Calculated properties

| Compound | Space group | System | Theory | Remark | Result |
|---|---|---|---|---|---|
| h-boron nitride | P63/mmc | point defect Al_B, net spin 1 μB at charge -1 and 0 μB at charge -2 | r2SCAN | one charge is never the lowest (negative U); such energies were too low in their lab check | vertical photoionization energy for electron emission from charge state -2 1.21 eV; classical (Franck-Condon) emission energy for radiative hole capture at charge -2 3.57 eV |
| rhombohedral LAO | R-3c | point defect Sb_Al, net spin 0 μB at charge +2 and 1 μB at charge +1 | r2SCAN | one charge is never the lowest (negative U); such energies were too low in their lab check | vertical photoionization energy for electron emission from charge state +1 1.80 eV; classical (Franck-Condon) emission energy for radiative hole capture at charge +1 2.59 eV |
| bixbyite indium(III) oxide | Ia-3 | point defect N_O, net spin 0 μB at charge +5 and 1 μB at charge +4 | HSE06 | it has rearranged away from the named sites; an unsure charge correction; the same atoms are lower as another defect; the host also self-traps holes; such energies were too low in their lab check | vertical optical transition energy for hole ionization at q = +5 1.62 eV |
| wurtzite zinc oxide | P63mc | point defect C_O, net spin 2 μB at charge 0 and 1 μB at charge -1 | r2SCAN | one charge would lose its carrier to a band; such energies were too low in their lab check | vertical photoionization energy for electron emission from charge state -1 0.53 eV; classical (Franck-Condon) emission energy for radiative hole capture at charge -1 0.73 eV |
| β-Ga2O3 | C2/m | vacancy of Ga next to interstitial H, on the Ga site with 4 O neighbours at a mean 1.84 Å, net spin 2 μB at charge +2 and 1 μB at charge +1 | HISS | the same atoms are lower as another defect; the host also self-traps holes; such values missed their lab check | vertical optical transition energy for hole ionization at q = +2 4.50 eV |
| HfZrO4 (HZO) | Pc | point defect La_Zr, net spin 1 μB at charge 0 and 0 μB at charge -1 | HISS | the same atoms are lower as another defect; the host also self-traps holes; such values missed their lab check | vertical optical transition energy for hole ionization at q = 0 2.91 eV |
| alpha-quartz silica | - | As_Si-Al_Si complex, net spin 0 μB at charge 0 and 1 μB at charge -1 | HSE06 | one charge is never the lowest (negative U); such energies were too low in their lab check | vertical photoionization energy for electron emission from charge state -1 5.06 eV; classical (Franck-Condon) emission energy for radiative hole capture at charge -1 2.77 eV |
| wurtzite aluminum nitride | P63mc | point defect Ti_Al, net spin 1 μB at charge 0 and 2 μB at charge -1 | HSE06 | such energies were too low in their lab check | vertical photoionization energy for electron emission from charge state -1 1.47 eV; classical (Franck-Condon) emission energy for radiative hole capture at charge -1 4.13 eV |
| wurtzite gallium nitride | - | Mn_Ga-F_N complex, net spin 4 μB at charge 0 and 5 μB at charge -1 | r2SCAN | one charge is never the lowest (negative U); may be a broken-symmetry spin state; it has rearranged away from the named sites; such energies were too low in their lab check | vertical photoionization energy for electron emission from charge state -1 1.10 eV; classical (Franck-Condon) emission energy for radiative hole capture at charge -1 1.26 eV |
| hafnon (hafnium silicate) | - | point defect Ti_Hf, net spin 1 μB at charge -1 and 2 μB at charge -2 | HISS | such values missed their lab check | vertical photoionization energy for electron emission from charge state -2 2.56 eV; classical (Franck-Condon) emission energy for radiative hole capture at charge -2 5.64 eV; vertical optical transition energy for hole ionization at q = -1 8.16 eV |
| cubic Y2O3 | Ia-3 | Ni on Y's site, on the Y site with 6 O neighbours at a mean 2.28 Å, net spin 1 μB at charge -2 and 0 μB at charge -3, in a metastable form at charge -2 | DD-r²SCAN | it has rearranged away from the named sites; a lower electronic state was found; such values missed their lab check | vertical photoionization energy for electron emission from charge state -3 1.74 eV |